Computed values

When a (2 0 1) slab of Hf2ReB2 [P4/mbm] is calculated with DFT-r2SCAN, the specific surface energy is 3.11 J/m^2.
When a (01-12) slab of Sr9Ca17SnO27 [R3m] is calculated with DFT-r2SCAN, the specific surface energy is 0.61 J/m^2.
We ran DFT-r2SCAN on a (1 1 2) slab of ordered FeGa0.25Al0.75 [Pmmm] and found that its specific surface energy is 1.54 J/m^2.
We ran DFT-r2SCAN on a (1 0 1) slab of Ti4Co4Ge7 [I4/mmm] (treated as non-magnetic) and found that its specific surface energy is 1.81 J/m^2.
When a (1 1 -1) slab of CaMg8Zn15S24 [P1] is calculated with DFT-r2SCAN, the specific surface energy is 0.51 J/m^2.
We ran r2SCAN+rVV10 on a (1 5 2) slab of CsHgScTe3 [Cmcm] and found that its specific surface energy is 0.39 J/m^2.
When a (0 1 0) slab of Ga16WTe8Se31 [Cm] is calculated with DFT-r2SCAN, the specific surface energy is 0.54 J/m^2.
We ran DFT-r2SCAN on a (1 1 1) slab of Hf2ZrAs [Cmcm] and found that its specific surface energy is 2.05 J/m^2.
When a (1 0 0) slab of perovskite CaNbO3 is calculated with DFT-PBEsol, the specific surface energy is 1.38 J/m^2.
We ran DFT-PBEsol on a (0 2 1) slab of YSn2 [Cmcm] and found that its specific surface energy is 1.02 J/m^2.
We ran DFT-r2SCAN on the (100) surface of MnFeGa [Pnma] and found that its specific surface energy is 1.67 J/m^2.
We ran r2SCAN+rVV10 on a (3 2 -3) slab of CuIn3Al8Sb12 [P1] and found that its specific surface energy is 0.69 J/m^2.
When a (2 1 1) slab of ordered W0.5Mo0.5 [Fd-3m] is calculated with DFT-r2SCAN, the specific surface energy is 3.42 J/m^2.
We ran r2SCAN+rVV10 on the (132) surface of CdZn2Te3 [Imm2] and found that its specific surface energy is 0.41 J/m^2.
We ran r2SCAN+rVV10 on a (1 0 -3) slab of sulfur trioxide (SO3) [P2_1/c] and found that its specific surface energy is 0.13 J/m^2.
When a (1 1 6) slab of BaAl2Ge2 [I4/mmm] is calculated with DFT-r2SCAN, the specific surface energy is 0.69 J/m^2.
When a (1 -1 0) slab of Zn12SnGe5O24 [P1] is calculated with DFT-r2SCAN, the specific surface energy is 1.09 J/m^2.
We ran DFT-r2SCAN on a (2 1 1) slab of La2MgPd2 [P4/mbm] and found that its specific surface energy is 0.94 J/m^2.
When a (1 0 0) slab of orthorhombic perovskite SrNbO3 is calculated with r2SCAN+rVV10, the specific surface energy is 1.65 J/m^2.
When the (10-1) surface of Mg2Si5N8 [P21] is calculated with DFT-r2SCAN, the specific surface energy is 1.92 J/m^2.
When a (1 0 0) slab of Zr4Cu2In5 [P2/m] is calculated with DFT-r2SCAN, the specific surface energy is 1.20 J/m^2.
We ran DFT-r2SCAN on a (1 1 0) slab of Nb4WSi3 [I4/mcm] and found that its specific surface energy is 2.59 J/m^2.
We ran DFT-r2SCAN on the (102) surface of BaCuSeF [P4/nmm] and found that its specific surface energy is 0.44 J/m^2.
We ran DFT-r2SCAN on a (1 0 0) slab of LaCu3Ni4O12 [Im-3] and found that its specific surface energy is 1.49 J/m^2.